Calculated properties

## diamond cubic Si, tungsten interstitial
HSE06 results
r_min(W–Si), charge state q = +1: 2.40 Å
r_min(W–Si), charge state q = 0: 2.41 Å

## 4H-SiC (P63mc), W on C's site, on the 2b site with 4 Si neighbours at a mean 1.88 Å
DD-RSH-CAM results
r_min(W–Si), charge state q = 0: 2.21 Å
W displacement from the ideal lattice site, charge state 0: 1.08 Å
r_min(W–Si), charge state q = -1: 2.25 Å
W displacement from the ideal lattice site, charge state -1: 1.09 Å

## beta-MoSi2 (P6_222), tungsten interstitial
HSE06 results
r_min(W–Si), charge state q = +2: 2.28 Å
r_min(W–Si), charge state q = 0: 2.24 Å